r2SCAN meta-GGA run on S₅Ta₂ (C2/m) finished: density = 5.47 g/cm³, energy above competing phases = 5 meV/atom, cohesive energy = 5.43 eV/atom